orthorhombic TaTlSe3 (Pnma) | PET-MAD-S 1.6 (machine-learned potential) | volume per atom 26.2 Å³ per atom
tetragonal Au2IrSc (P4/mmm), Sc-site Hf, 1 in 8 | DFT (PBEsol) | substitution energy 0.43 eV
tetragonal NiPt5Fe4 (P4/mmm), Pt-site Mn (site 3 of 3), 20% Mn | PBEsol+DMFT | largest lasting magnetic moment of any d shell in the paramagnetic regime 3.502 μB | maximum instantaneous local moment of a d shell 3.686 μB
triclinic MnCrIn2O6 (P1) | GW (G₀W₀@r²SCAN) | calculated maximum gap around the Fermi energy 1.844 eV | calculated energy of the lowest unoccupied state relative to the highest occupied state 1.844 eV